DFT results

When fluorite-type AuIn2 (relaxed using the r2SCAN functional) is calculated with LAK + Boltzmann transport with a constant relaxation time (remark: the same calculation in r2SCAN missed its lab check on Hall coefficients for a constant mean free path), the ordinary R_H at 295 K (low-field limit, negative if electron-like) is 1.95 ×10⁻¹⁰ m³/C.